{"formula": "Ti₂W₂C₃", "sg": "C2/m", "xc": "hybrid DFT (HSE06)", "remark": "without LO-TO splitting", "maximum zone-center phonon frequency (no LO-TO splitting) [cm⁻¹]": 780}
{"formula": "FrCsAgTlCl6", "sg": "F-43m", "xc": "PBEsol+SOC", "remark": "without LO-TO splitting", "maximum zone-center phonon frequency (no LO-TO splitting) [cm⁻¹]": 222}
{"formula": "VRh", "sg": "P2/m", "case": "-1% biaxial strain in the (001) plane", "xc": "PET-OMat-S (machine-learned potential)", "remark": "without LO-TO splitting", "maximum zone-center phonon frequency (no LO-TO splitting) [cm⁻¹]": 290}
{"formula": "ZrTi₄HfN₆", "sg": "P3m1", "xc": "PET-OMAD-S (machine-learned potential)", "remark": "without LO-TO splitting", "maximum zone-center phonon frequency (no LO-TO splitting) [cm⁻¹]": 598}